* HNdO5S (space group P21/c, no. 14), F_{O}, site 4e at 0.24 0.59 0.04: DD-RSH-CAM (remark: 4f levels left out) transition level (+1/-1) above Ev 6.38 eV, transition level (+1/-1) below Ec 3.22 eV
* wurtzite GaN (space group P63mc), C on Ga's site next to C on N's site: DFT-r2SCAN (remark: the host may rearrange around C_Ga–C_N(+3)) complex binding energy (positive means attraction) for C_{Ga}[+2] + C_{N}[+1] → (C_{Ga}-C_{N})[+3] 1.61 eV
* Gd2S3-type O3Y2(102) surface (space group Pnma, no. 62), Y-terminated, with O, O, Y and 2 O beneath: DFT-r2SCAN E_surf 1.3 J m-2; vs observed: O3Y2 (cubic, Ia-3): mean surface energy 1.66 J/m² (surface enthalpy)
* GaP, (Te_{P} + S_{P}) complex: DFT-HSE06 (remark: the host may rearrange around S_P–Te_P(0)) complex binding energy (positive means attraction) for S_{P}[+1] + Te_{P}[+1] + 2 e⁻ → (S_{P}-Te_{P})[0] 0.83 eV
* Gd(SO4)(OH) (space group P21/c), (001) surface, ending in O over H, 2 O and S, from the bulk band edges: DFT-r2SCAN E_vac − E_VBM 8.3 eV
* As4Mg2SiSn(001) surface (space group I-4, no. 82), terminated by half a plane of As, with MgSi beneath, from the bulk band edges: r2SCAN+rVV10 E_vac − E_VBM 5.6 eV
* Zn2Ge3O8 (space group P4332), (110) surface, ending in half a plane of Ge4O4 over 2 O, from the bulk band edges: DFT-r2SCAN EA 4.3 eV
* Mg2BrCl3 (space group R-3m), Cl vacancy: r2SCAN+rVV10 with HSE06 band edges (remark: further charges may be stable) donor level (+1/0) above Ev 4.45 eV, donor level (+1/0) below Ec 2.07 eV, acceptor level (0/-1) above Ev 5.04 eV, acceptor level (0/-1) below Ec 1.48 eV
* CaFexMg1−xSi2O6 (x = 0.25) (space group C2/c, no. 15), chemically disordered alloy: DFT-HSE06 calculated Eg 3.9 eV
* MnO8Ta2Zn2(110) surface (space group C2/c, no. 15), terminated by Zn (out of ZnO), with O, O (out of ZnO) and Mn beneath: r2SCAN+U vertical relaxation of surface zinc (negative towards the centre of the slab) -0.51 Å
* SrAl2O4 (space group P21), neutral Sr vacancy, site 2a at 0.25 0.99 0.49, Sr-rich: DFT-r2SCAN formation energy E_f 10.8 eV
* BaSr2AlO4F (space group I4/mcm), F vacancy: r2SCAN with HSE06 band edges unpaired electron number in the q = +1 state 0.00, unpaired electron number in the q = 0 state 1, unpaired electron number in the q = -1 state 0.00